Compound; Case; Functional; Result
first transition state in the aqueous cleavage of the Si-O bond of Si(CH(CH3)2)(OH)2-OSiH3 (a cluster model of a low-k film or a silane's monolayer) by F⁻; "3 further explicit waters, etchant at 1 mol/L, associative path; at this point: Si-F forms"; B3LYP-D4/C-PCM; "Si-O distance (bond to the leaving group) 1.691 Å; magnitude of the imaginary frequency 145 cm-1; Si-F distance (forming bond) 2.178 Å; angle between the forming bond and the bond to the leaving group 172 degrees"
intermediate in the aqueous cleavage of the Si-O bond of Si(OH)3-OB(OH)2 (a cluster model of borosilicate glass) by H3PO4; "3 further explicit waters, etchant at 1 mol/L, associative path; at this point: adduct"; B3LYP-D4/C-PCM; Si-O distance (bond to the leaving group) 1.723 Å
the first transition state in the aqueous cleavage of the Si-O bond of Si(CH3)3-OSiH3 (a cluster model of a low-k organosilicate) by H2O2 (keeping its O-O bond); "3 further explicit waters, etchant at 1 mol/L, associative path; at this point: Si-O forms and 2 H transfers"; B3LYP-D4/C-PCM; "Si-O distance (bond to the leaving group) 1.859 Å; magnitude of the imaginary frequency 141 cm-1; Si-O distance (forming bond) 1.991 Å; angle between the forming bond and the bond to the leaving group 169 degrees"
the intermediate in the aqueous cleavage of the Si-O bond of Si(CH2SiH3)(OH)2-OSiH3 (a cluster model of a low-k film or a silane's monolayer) by F⁻; "3 further explicit waters, etchant at 1 mol/L, associative path; at this point: adduct"; B3LYP-D4/C-PCM; "Si-O distance (bond to the leaving group) 1.758 Å; Si-F distance (new bond) 1.788 Å; angle between the new bond and the bond to the leaving group 174 degrees"